Computed values

rhombohedral MoFeY2O6 (R3, rhombohedral), start: HSE06
functional: G0W0@HSE06
Eg (G0W0/HSE06): 2.22 eV
smallest direct QP gap between same-spin bands from one-shot GW on HSE06: 2.26 eV
spin splitting of the conduction band edge (HSE06+G0W0): 1.12 eV
VBM spin splitting (G0W0, HSE06 starting point): 2.29 eV

rhombohedral FeVB2O6 (R-3, rhombohedral), start: HSE06
functional: G0W0@HSE06
Eg (G0W0/HSE06): 3.12 eV
smallest direct QP gap between same-spin bands from one-shot GW on HSE06: 3.29 eV
spin splitting of the conduction band edge (HSE06+G0W0): 1.94 eV
VBM spin splitting (G0W0, HSE06 starting point): 1.58 eV